DFT results

| Formula | Space group | System | Method | Remark | Result | measured |
|---|---|---|---|---|---|---|
| CHf2NZr | R3m, no. 160 | substitutional P impurity at the N site (P_{N}), substituted fraction x = 1/7 | DFT (PBE) | - | cell parameter a 3.314 Å; cell parameter along the c axis 23.73 Å; avg. dopant–NN distance (6 neighbors) 2.463 Å; relative variation of the volume per atom 2.519 % | - |
| MoTe4W | Cm, no. 8 | - | SevenNet-0+D3(BJ) (machine-learned potential) | without LO-TO splitting | highest Γ-point phonon frequency 226 cm-1 | - |
| monoclinic BLiO2 | - | neutral O-site vacancy (V_{O}) (4-fold site), 32-atom supercell, referenced to the pure elements | DFT (PBEsol) | - | E_form 6.59 eV | - |
| MoS6W2 | - | nanosheet | DFT-LDA | - | CBM depth below vacuum 4.12 eV | - |
| PtTe | P63/mmc, no. 194 | - | DFT (PBE) | doubtful: it includes the strain energy of another functional's geometry | enthalpy of formation -0.19 eV per atom | - |
| polar orthorhombic O2Zr(100) | - | film thickness 13.3 Å | DFT (PBE) | - | surface formation energy 1.13 J m⁻² | O2Zr (monoclinic, P21/c): mean surface energy 1.9 J/m² (surface enthalpy, derived from calorimetric data) |
| Ga4Al3Sb7 | Cm | neutral Sb-on-Ga antisite (site 4 of 4), 42-atom cell, from the pure elements | DFT (PBEsol) | doubtful | E_form 1.57 eV | - |
| GeN2Zn(10-10) | R-3m, no. 166 | film thickness 4.3 Å | PET-OMAD-S (machine-learned potential) | - | surface formation energy 1.50 J m⁻² | - |
| SnSi5C6 | P31m | (10-10) surface, 14.3 Å film | DFT-LDA | - | ionization energy 5.94 eV | - |
| AlO3Sc(11-20) | R3c, no. 161 | film thickness 7.7 Å | DFT (PBE) | - | CBM depth below vacuum 2.87 eV | - |
| Al5AsGaP5 | Pmm2, no. 25 | - | DFT (PBE) | - | V/N 21.3 A^3/atom | - |
| Ti2NBr | P-6m2 | - | MACE-MPA-0 (machine-learned potential) | - | V/N 13.9 A^3/atom | - |
| Al2As3Ga2Sb | R3m, no. 160 | - | PW91 | - | calculated HOMO-LUMO energy gap ΔEHL 0.000 eV | - |
| TaNb | P4/nmm | Hf substituting for Ta (next to 4 Nb and 4 Ta), 6.25% Hf | DFT (PBE) | - | electronic DOS in a window of about ±0.4 eV centered on the Fermi energy 1.376 states/eV per atom | - |
| Si4CGe3 | Amm2 | - | GFN1-xTB (tight binding) | - | electronic DOS in a window of about ±0.4 eV centered on the Fermi energy 0.209 states/eV per atom | - |
| B1 HfN(001) | - | film thickness 4.5 Å | RPBE | - | electronic DOS in a window of about ±0.2 eV centered on the Fermi energy 0.430 states/eV per atom | - |
| AsGa2P | - | (100) thin film, thickness ≈ 8 Å, indexed as {11-20} in the underlying hexagonal cell, N substituted for the outermost As | TPSS | - | CBM depth below vacuum 3.90 eV | - |
| delta-Al3Ni2(10-10) | - | film thickness 3.5 Å | DFT (PBE) | - | E_vac − EF 4.41 eV | - |
| SSeTeZn3 | P3m1, no. 156 | neutral Zn-site vacancy (V_{Zn}) (next to 1 S and 3 Te), 24-atom supercell, referenced to the pure elements | DFT (PBE) | doubtful | E_form 1.86 eV | - |
| AlLiSi2Y(100) | Imm2, no. 44 | film thickness 4.0 Å | DFT (PBE) | - | surface formation energy 0.97 J m⁻² | - |
| Al2CuRh | P4/mmm, no. 123 | - | PET-OMat-S (machine-learned potential) | - | elastic stiffness constant C44 97.99 GPa; Poisson's ratio (Voigt–Reuss–Hill average) 0.336 | - |
| NbS8TaW2 | Cmm2, no. 35 | - | r2SCAN meta-GGA | - | mass per unit volume 6.333 g/cm³; mean distance to the closest neighbouring atom 2.372 Å; cell parameter a 8.365 Å; b-axis lattice constant 8.378 Å; cell parameter along the c axis 6.720 Å; mean S–neighbor distance (3 nearest neighbors) 2.433 Å | - |
| AlAsGa3Sb3 | R3m, no. 160 | - | DFT (PBEsol) | - | cell parameter a 4.252 Å; cell parameter along the c axis 41.60 Å | - |
| BiS3Sb | R3m, no. 160 | - | DFT-LDA | - | V/N 23.6 A^3/atom | - |